crystal, system, functional, result
"W (110), bare", "reaction HfCp(OMe)3 → Hf(C5H5)(OMe)2* + OMe* (HfCp(OMe)3 = (cyclopentadienyl)trimethoxohafnium) at a full inhibitor layer of acetylacetone (enol) (bound by Hacac → C5H7O2* + ½ H2; 2.7 per nm²), 1.48 nm² periodic slab model", r²SCAN+rVV10, Bader charge of the reacting W atom at the transition state 0.36 e; Bader charge of the reacting Hf atom at the transition state 2.54 e; Bader charge of the reacting O atom at the transition state -1.20 e
pristine monoclinic WO3(001), "etch step HCl(g) → Cl (on 1 W) + H (on 1 O) (HCl splitting its H-Cl bond, starting over W and O), in-plane supercell area: 1.08 nm2", r²SCAN+rVV10, Bader charge of the reacting W atom at the transition state 3.13 e; Bader charge of the reacting O atom at the transition state -1.10 e; Bader charge of the reacting Cl atom at the transition state -0.50 e; Bader charge of the reacting H atom at the transition state 0.51 e